formula; system; theory; mean length of the stretching bonds [Å]
α-quartz SiO2(10-10) covered with vicinal silanols at a density of 7.6 nm⁻²; band of the Si-O stretch of OH bonded to Si (one mode per cell) at the reacting site before the step O-H* + SiMe3(NMe2) → O-SiMe3* + HNMe2, 1.3 nm² cell; rev-vdW-DF2; 1.649